We ran GGA-PBE on Ca2Mn2N (P4/mmm) (+1% biaxial strain in the (001) plane) and found that its theoretical E<sub>gap</sub> is 0.00 eV.